| Crystal | Space group | Case | Theory | Remark | Result |
|---|---|---|---|---|---|
| beta-Si3N4 | - | complex formed by interstitial H and Ti on the Si site (H_i–Ti_Si), charge 0, spin 1/2, about Cs symmetry, nucleus: Si with 4 N at 1.73 to 1.74 Å, 4.64 Å from the atom with the most spin | DD-PBE0 on HSE06 geometries | the isotropic part lacks core polarization | isotropic ²⁹Si hyperfine parameter A_iso -4.26 MHz; ²⁹Si dipolar hyperfine coupling T (A∥ = a_iso + 2T) -0.39 MHz |
| gaseous PtBr | - | name: platinum monobromide | CCSD(T)//ωB97X-D3(BJ) | not checked against measurements; includes a large, rough spin-orbit shift | vertical ionization energy 9.29 eV; vertical electron affinity EA_v 2.41 eV; AEA 2.41 eV; first VDE of the corresponding monoanion 2.41 eV |
| freestanding (110)-oriented tetragonal Hf0.5Zr0.5O2 (P42/nmc) thin film with a thickness of 6 cation layers | - | indexed on a 3.6 × 3.6 × 5.2 Å cell, Hf and Zr in alternate planes, with 4 H2O taken up on each face per 26 Å² cell | one-shot HSE06 on r2SCAN+rVV10 orbitals and geometries | not checked against measurements; some molecules are loosely bound and turn easily; sensitive to the arrangement of H; the k-mesh can miss a band edge | ionisation energy (mean of both faces) 7.33 eV; mean of the top- and bottom-surface EAs 1.23 eV; calculated Eg (counting any surface states) 6.11 eV |
| the reaction CH2CH* → CH2* + CH* on Pt(111) | - | - | rev-vdW-DF2 | - | stretched C–C distance of the dissociating bond in the transition state 1.90 Å; imaginary frequency of the transition state (magnitude, rigid slab) 575 1/cm; total net Bader charge of the adsorbed species in the TS geometry -0.17 e; E_ZPE(TS) − E_ZPE(IS) -0.09 eV |
| (benzene)(1,3-cyclohexadiene)ruthenium adsorbed on bare TiN(100) | - | coverage 0.86 per nm², intact | r2SCAN+rVV10 | this method missed its lab check; partly dissociated, with a bond stretched by over 18% | adsorption energy (negative if bound) -1.12 eV |
| dissociative ionization of gas-phase TeO2(OH) by electron impact to give TeO(OH)⁺ + O + 2e⁻ | - | - | PBE0-D3(BJ)//ωB97X-D3(BJ) | not checked against measurements | Eth (thermochemical, 0 K) 11.32 eV |
| Bi adatom on a free-standing 1H-MoS2 monolayer containing a single top-layer S vacancy | - | - | r2SCAN+rVV10 | not checked against measurements | ΔE‡ for downward passage through the sheet, relative to the landing site on the upper face 8.44 eV; out-of-plane diffusion barrier across the sheet from the bottom side, from the landing site 6.01 eV |
| cubic C | Fd-3m, no. 227 | substitutional Ca (Ca_C) | r2SCAN meta-GGA | - | d_min(Ca–C), q = -2 1.92 Å; calcium displacement from the lattice site in the -2 charge state 0.13 Å |